DFT results

methylated amorphous SiO2 with 2.8 Si-CH3/nm² and 1.4 OH/nm² (model of SiOCH), (dimethylamino)trimethylsilane adsorbed, 1.45 nm² cell
functional: transition-state theory on HSE06-D3(BJ)//r2SCAN+rVV10
remark: not checked against measurements; one patch of a glass that a learned potential made; the slab may have a lower form
activation energy for molecular desorption from the Arrhenius equation at 250 °C: 0.78 eV
lg(k_des/s⁻¹), molecular desorption, T = 150 °C: 8.8
lg(k_des/s⁻¹), molecular desorption, T = 250 °C: 10.6
lg(k_des/s⁻¹), molecular desorption, T = 350 °C: 11.8
lg(k_des/s⁻¹), molecular desorption, T = 450 °C: 12.7

Ru (0001), bare, bis(cyclopentadienyl)ruthenium adsorbed on a full inhibitor layer of butylphosphonic acid (bound by BuPO3H2 → PC4H10O3* + ½ H2; 5.7 per nm²), 1.57 nm² cell
functional: transition-state theory on optB88-vdW//r2SCAN+rVV10
remark: not checked against measurements; the reference layer relaxed to a lower form; with estimated vibrations
activation energy for molecular desorption from the Arrhenius equation at 250 °C: 0.71 eV
lg(k_des/s⁻¹), molecular desorption, T = 150 °C: 7.8
lg(k_des/s⁻¹), molecular desorption, T = 250 °C: 9.4
lg(k_des/s⁻¹), molecular desorption, T = 350 °C: 10.5

pristine TiN(100), ethanol adsorbed, 1.16 nm² cell
functional: transition-state theory on r2SCAN+rVV10
remark: not checked against measurements
activation energy for molecular desorption from the Arrhenius equation at 250 °C: 0.79 eV
log10 of the prefactor of molecular desorption in s⁻¹ at 250 °C: 16.7
lg(k_des/s⁻¹), molecular desorption, T = 150 °C: 7.2
lg(k_des/s⁻¹), molecular desorption, T = 250 °C: 9.0
lg(k_des/s⁻¹), molecular desorption, T = 350 °C: 10.2
lg(k_des/s⁻¹), molecular desorption, T = 450 °C: 11.1

W (110), bare, tetrakis(dimethylamido)hafnium adsorbed on a full inhibitor layer of 1,3-diisopropylimidazol-2-ylidene (bound by IiPr → C9H15N2* + ½ H2; 1.3 per nm²), 1.48 nm² cell
functional: transition-state theory on rev-vdW-DF2//r2SCAN+rVV10
remark: not checked against measurements; the reference layer relaxed to a lower form; with estimated vibrations
activation energy for molecular desorption from the Arrhenius equation at 250 °C: 0.81 eV
lg(k_des/s⁻¹), molecular desorption, T = 150 °C: 9.4
lg(k_des/s⁻¹), molecular desorption, T = 250 °C: 11.3
lg(k_des/s⁻¹), molecular desorption, T = 350 °C: 12.5

a-Si3N4 with 4.3 NH2/nm² and 4.3 NH/nm², dicarbonyl(cyclopentadienyl)(ethyl)ruthenium adsorbed, 1.16 nm² cell
functional: transition-state theory on rev-vdW-DF2//r2SCAN+rVV10
remark: not checked against measurements; one patch of a glass that a learned potential made; the slab has a lower form
activation energy for molecular desorption from the Arrhenius equation at 250 °C: 0.59 eV
lg(k_des/s⁻¹), molecular desorption, T = 150 °C: 10.6
lg(k_des/s⁻¹), molecular desorption, T = 250 °C: 12.0
lg(k_des/s⁻¹), molecular desorption, T = 350 °C: 12.9

a-HfO2 with an OH site density of 6.7 sites/nm², methoxo(methyl)bis(methylcyclopentadienyl)hafnium adsorbed on a full inhibitor layer of butanethiol (bound by BuSH + OH* → C4H9S* + H2O; 3.3 per nm²), 1.19 nm² cell
functional: transition-state theory on optB88-vdW//r2SCAN+rVV10
remark: not checked against measurements; one patch of a glass that a learned potential made; with estimated vibrations
activation energy for molecular desorption from the Arrhenius equation at 250 °C: 1.21 eV
lg(k_des/s⁻¹), molecular desorption, T = 150 °C: 4.3
lg(k_des/s⁻¹), molecular desorption, T = 250 °C: 7.1
lg(k_des/s⁻¹), molecular desorption, T = 350 °C: 9.0

a-Al2O3 with an OH site density of 7.2 sites/nm², 1-hexene adsorbed, 1.11 nm² cell
functional: transition-state theory on rev-vdW-DF2//r2SCAN+rVV10
remark: not checked against measurements; one patch of a glass that a learned potential made; the slab has a lower form
activation energy for molecular desorption from the Arrhenius equation at 250 °C: 0.58 eV
lg(k_des/s⁻¹), molecular desorption, T = 150 °C: 9.9
lg(k_des/s⁻¹), molecular desorption, T = 250 °C: 11.3
lg(k_des/s⁻¹), molecular desorption, T = 350 °C: 12.2
lg(k_des/s⁻¹), molecular desorption, T = 450 °C: 12.8

bare Mo(110), 3-hexyne adsorbed, 1.12 nm² cell
functional: transition-state theory on optB88-vdW//r2SCAN+rVV10
remark: not checked against measurements
activation energy for molecular desorption from the Arrhenius equation at 250 °C: 3.99 eV
lg(k_des/s⁻¹), molecular desorption, T = 150 °C: -28.7
lg(k_des/s⁻¹), molecular desorption, T = 250 °C: -19.6
lg(k_des/s⁻¹), molecular desorption, T = 350 °C: -13.4
lg(k_des/s⁻¹), molecular desorption, T = 450 °C: -9.0

bare Cu(111), RuO4 adsorbed on a full inhibitor layer of hexanethiol (bound by HexSH → C6H13S* + ½ H2; 6.1 per nm²), 1.48 nm² cell
functional: transition-state theory on r2SCAN+rVV10
remark: not checked against measurements; the adsorbed precursor has a lower state, perhaps behind a barrier; with estimated vibrations
activation energy for molecular desorption from the Arrhenius equation at 250 °C: 0.69 eV
log10 of the prefactor of molecular desorption in s⁻¹ at 250 °C: 15.4
lg(k_des/s⁻¹), molecular desorption, T = 150 °C: 7.2
lg(k_des/s⁻¹), molecular desorption, T = 250 °C: 8.8
lg(k_des/s⁻¹), molecular desorption, T = 350 °C: 9.8